Task: estimate the harmonic transition-state theory on rev-vdW-DF2 result for the Si(CH3)(OH)* fragmentation step giving SiCH3* + OH* on an Mo(110) slab (remark: this method missed its lab check on barriers).
Answer: log10 k<sub>fwd</sub> (s⁻¹) at 200 °C 11.0, log10 k<sub>fwd</sub> (s⁻¹) at 300 °C 11.4, log10 k<sub>fwd</sub> (s⁻¹) at 400 °C 11.6 and lg(k<sub>rev</sub>/s⁻¹) at 300 °C, site-normalised, unit coverages 4.6

Task: estimate the DFT-PBEsol result for the band of the C-C stretch of CH bonded to two C (the higher in wavenumber of 2 such; one mode per cell) at the reacting site after the step O-H* + Hf(MeCp)2Me(OMe) → O-Hf(MeCp)2(OMe)* + CH4 on hydroxyl-covered (0001) face of alpha-Al<sub>2</sub>O<sub>3</sub> with 15.3 bridged OH groups/nm² (1.4 nm² cell) (remark: not checked against measurements; the product may have lower forms).
Answer: IR intensity per cell from the dynamic dipole normal to the surface 0.1 km/mol